First-principles data

According to hybrid DFT (HSE06), a free-standing 2D crystal of AgScP₂S₆ (P-31c) (1 layer) has an electron affinity of 3.71 eV. At the HSEsol level, a (110) slab of HfSi₂C₃ (Cmc2₁) (5.0 Å film) shows an electron affinity of 2.34 eV.